Computed values

| Crystal | Space group | Case | Theory | Remark | Result | lab value |
|---|---|---|---|---|---|---|
| Pt7Ag4 | C2/m | - | DFT-r2SCAN | - | density 17.10 g/cc; signed distance to the hull of all other phases (positive above) 26 meV/atom; energy of cohesion 4.69 eV per atom; density of states at the Fermi energy 0.74 per eV per atom | - |
| Al2Cu2Se3S | C2, no. 5 | Br at an interstitial site | the study of a defect (r²SCAN, against HSE06's band edges) | - | ΔHf of the defect at EF = E_VBM + Eg/2 in its most favorable growth limit 3.83 eV; energy to form the interstitial from its elemental reservoir at a mid-gap Fermi level 2.75 eV | - |
| YAlC | Cmcm | (111) surface | r²SCAN+D4 | - | surface energy 1.04 J m-2 | - |
| CuLiP | P4/nmm, no. 129 | - | DFT-r2SCAN | - | bulk modulus B 66 GPa | - |
| gadolinium oxyhydride (GdHO) | F-43m, no. 216 | - | DFT-r2SCAN | - | max. atomic moment 6.86 Bohr magnetons; spontaneous magnetization 0.00 T; FM stabilisation energy against the most favourable competing order -6 meV per magnetic atom | - |
| SnBeAg2S4 | I-42m, no. 121 | - | a search for surface states (r²SCAN+rVV10) | may differ on a face or cut of like energy | calculated in-gap extent of unoccupied surface states below the bulk CBM 0.00 eV; calculated extension of filled surface states into the gap from the valence band edge 0.00 eV; calculated combined extension of occupied and unoccupied surface states into the gap 0.00 eV | - |
| Cu2GeTeS2 | Cmc21 | (100) surface | DFT-r2SCAN | - | surface energy 0.33 J m-2 | - |
| Mg2Au5Al | Pbam | - | DFT-r2SCAN | - | modulus of rigidity 29 GPa; elastic modulus 80 GPa | - |
| titanium digermanide (TiGe2) | P6_222, no. 180 | - | DFT-r2SCAN | - | density 6.77 g/cc; signed distance to the hull of all other phases (positive above) 62 meV/atom; energy of cohesion 4.53 eV per atom; density of states at the Fermi energy 0.42 per eV per atom | TiGe2 (TiSi2 type, Fddd): density 6.69 g/cm³ (X-ray) |
| Li3SbS4 | Pmn21 | - | an optimally tuned hybrid (PBE-based) | - | tuned short-range exact-exchange admixture 34.8 %; second central moment of the Wannier function used in the tuning procedure 3.59 Å² | - |
| YScN2 | R-3m | - | DFT-HSE06 | - | net spin moment 0.00 μ_B/atom | - |
| calcium stannate (CaSnO3) | Pnma, no. 62 | neutral vacant O site | r²SCAN with the RPA's correction | - | RPA-corrected oxygen vacancy formation energy 5.15 eV | - |
| Ni27GaSi26 | Pm-3m | - | DFT-r2SCAN | - | density 6.68 g/cc; signed distance to the hull of all other phases (positive above) 227 meV/atom; energy of cohesion 4.87 eV per atom; density of states at the Fermi energy 0.22 per eV per atom | - |
| Zn3Ni13 | I4/mmm, no. 139 | - | DFT-r2SCAN | - | net spin moment 0.44 μ_B/atom | - |
| SnZrO3(013) | Amm2, no. 38 | - | r²SCAN+rVV10 | - | surface energy 1.18 J m-2 | - |
| Ga24Nb7Ti(100) | P4/mmm, no. 123 | - | DFT-r2SCAN | - | surface energy 1.63 J m-2 | - |